According to r²SCAN, an O atom (neighbours Zn at 2.04 Å (which has 4 O), In at 2.07 Å (5 O), In at 2.16 Å (6 O), In at 2.52 Å (6 O); 2.38 Å from the defect) at an O vacancy (charge +2; the missing O was bonded to 4 In; nearest metals In at 2.4 Å, In at 2.4 Å, In at 2.5 Å, In at 2.6 Å and Zn at 3.7 Å) in amorphous oxide of In and Zn in the atomic ratio 5:1 (remark: not checked against measurements; a learned potential made the glass; without the cell's charged background, about 0.2 eV higher per unit of positive charge; with the core hole its sign may differ) has an O 1s binding energy shift in the initial-state approximation, relative to the O mean in the pristine film of 0.15 eV and an O 1s binding energy shift in the initial-state approximation, relative to the same atom without the defect of 0.91 eV. At the r²SCAN level, a Ga atom (neighbours O at 1.83, 1.85 and 1.90 Å; H at 1.56 Å; nearest metal Ga at 2.94 Å; 1.56 Å from the defect) at an O vacancy holding one H (charge +1; as H on metal; the missing O was bonded to 2 Ga and 1 Zn; nearest metals Ga at 1.7 Å, Zn at 2.0 Å, Ga at 2.5 Å, Ga at 2.8 Å and Ga at 3.2 Å) in amorphous oxide of Ga and Zn in the atomic ratio 5:1 (remark: not checked against measurements; a learned potential made the glass; without the cell's charged background, about 0.2 eV higher per unit of positive charge; with the core hole its sign may differ) shows a Ga 1s binding energy shift in the initial-state approximation, relative to the Ga mean in the pristine film of 0.15 eV and a Ga 1s binding energy shift in the initial-state approximation, relative to the same atom without the defect of 0.28 eV. According to r²SCAN with semicore states, an O atom (bonded to 4 Ga at 1.83 to 2.31 Å) in non-crystalline Ga₂O₃ (quenched structure 5, no defects) (remark: such values missed their lab check; a learned potential made the glass) has an electric quadrupole coupling constant C_Q of the O-17 nucleus of -3.31 MHz. At the r²SCAN level, an O atom (bonded to 1 In, 1 Ga and 1 Zn; to 1 In, 1 Ga and 2 Zn without the defect; 2.33 Å from the defect) at an O vacancy with one H 2.3 Å away (charge -1; as H on metal; the missing O was bonded to 3 In and 1 Ga; the metals nearest to the vacant site are In at 1.9 Å, In at 1.9 Å, Ga at 2.1 Å, In at 2.6 Å and Ga at 3.6 Å) in non-crystalline InGaZnO₄ (remark: not checked against measurements; a learned potential made the glass; it may ionize in a larger cell; metals trap two of the electrons, and in HSE06 such forms are almost never as stable as charge +1; without the cell's charged background, about 0.2 eV higher per unit of positive charge; with the core hole its sign may differ) shows an O 1s binding energy shift in the initial-state approximation, relative to the O mean in the pristine film of 0.54 eV and an O 1s binding energy shift in the initial-state approximation, relative to the same atom without the defect of 0.17 eV.